M-type lutetium tantalate (010) (space group C2/c, monoclinic), 5.4 Å thick film by PBE => surface energy 1.29 J/m2
RuBiO3 (11-20) (space group R3c, rhombohedral), 5.8 Å thick film by r2SCAN (remark: doubtful: it includes the strain energy of another functional's geometry) => surface energy 0.99 J/m2